Crystal, Symmetry, Method, E_form [eV per atom]
BaRhCoP2, I-4m2, MS-PBEl, -0.84